Crystal & Symmetry & System & Theory & Result \\
\hline
Li2O2 & C2/m & neutral O vacancy, O-rich & r2SCAN & unrelaxed formation energy 1.68 eV; change of net moment 0.0 μB \\
In2SiS3 & P-1 & (010) surface, ending in In over InS2, from the bulk band edges & HSE06 & electron affinity 3.03 eV \\